Simulation summary

Q: What does HSE06 ΔSCF on r²SCAN+rVV10 geometries give for a C atom (in C6H20InN3; bonded to 3 H and N; 1.2 Å above the adsorbate-free surface's top heavy atom) of reacted In(NMe2)3 (turned into C6H20InN3 (with H2 from the slab, on O)) on (101)-oriented α-cristobalite SiO2 with a single-silanol surface concentration of 4.9 × 10¹⁴ cm⁻² (coverage 0.61 × 10¹⁴ cm⁻²) (remark: not checked against measurements; other products may be lower)?
A: The core-level C 1s binding-energy shift (relative to C bonded to 3 H and N in gaseous In(NMe2)3) is 0.12 eV.

Task: estimate the scalar-relativistic MP2 result for an isolated pair of neutral Sn and La atoms (lowest electronic state found, spin-unrestricted) (remark: unlike r2SCAN's).
Answer: N↑ − N↓ at 0.6 Å separation 3

Task: estimate the PBEsol result for pseudomorphic Al on Os(0001) (remark: the same calculation in r2SCAN+rVV10 missed its lab check on wetting).
Answer: formation energy per atom of monolayer 1 relative to the unstrained bulk metal (negative = wetting) -0.98 eV, layer-resolved formation energy per atom, ML 2, relative to unstrained bulk metal -0.22 eV, layer-resolved formation energy per atom, ML 3, relative to unstrained bulk metal 0.15 eV, Δγ = (E_ML/sub − E_sub − N E_bulk)/A -2.44 J/m², binding energy per atom of the first monolayer relative to free atoms (positive = bound) 4.79 eV and energy change per atom on swapping the first monolayer with the substrate's outermost layer 0.38 eV

Task: estimate the HSE06 result for Ta at the Si position (TaSi) in zinc-blende Ge0.5Si0.5 in F-43m, no. 216 (ordered structure, charge state +1, off-center Ta resembling an interstitial–vacancy pair) (remark: from a small supercell, whose images affect the defect strongly).
Answer: tantalum–germanium separation for the 7th closest Ge in the combined coordination environment of Ta and its unrelaxed site 4.39 Å and stretching constant k(Ta–Ge) for the 7th nearest Ge among atoms neighboring Ta or its starting site 0.3 eV/Å²

Q: What does LAK on r²SCAN geometries give for an In atom (bonded to 4 O at 2.04 to 2.14 Å) in InGaZnO4 in a low-density amorphous state at 4.75 g/cm³ (non-defective cell, melt-quench realization 4) (remark: such values missed their lab check, which had only other elements; a learned potential made the glass)?
A: The ¹¹⁵In NMR quadrupolar coupling parameter C_Q is 192 MHz.

Q: What does HSE06 give for Gd at the Si position (GdSi) in 4H-SiC in P6_3mc, no. 186 (Wyckoff 2a site, 4-fold coordinated by C, mean neighbour distance 1.88 Å) (remark: not checked against measurements)?
A: The ZPL of the conduction-band-to-defect transition (initial charge state 0) is 2.34 eV, the Franck-Condon shift d_FC for capture of an electron by a center of charge 0 is 0.51 eV, the ⟨ħω⟩ (e⁻ capture, initial q = 0) is 77 meV, the lower bound on the HR factor for electron capture at charge 0 is 6.6, the classical barrier for nonradiative electron capture in the 0 charge state is 1.64 eV and the PL peak position for radiative electron capture by the 0 charge state is 1.83 eV.

Q: What does r²SCAN give for an interstitial H2 molecule in amorphous In-Ga-Zn oxide (In:Ga:Zn = 3:2:1) (electron chemical potential at the CBM, H2 gas reservoir) (remark: a learned potential made the glass; not checked against measurements)?
A: The σ(E_form) over void-adjacent sites (intact H2, q = 0) is 0.12 eV.

Task: estimate the HSE06 on r²SCAN geometries result for Ru interstitial in a-Nb2O5 (ground-state site in each structural model, averaged over models) (remark: not checked against measurements; a learned potential made the glass; charge or spin leaves the guest in some cells; an electronic state is unsure).
Answer: E(2+/+) - E_VBM 3.34 eV and E(+/0) - E_VBM 3.44 eV